Calculated properties

According to AM05, monoclinic Rb$_4$PdPtC$_4$ [C2/m] (remark: doubtful: it includes the strain energy of another functional's geometry) has an enthalpy of mixing ΔH$_{mix}$ from the P$\bar{3}$m1 end members Rb$_2$PdC$_2$ and Rb$_2$PtC$_2$ of 0.342 meV per atom.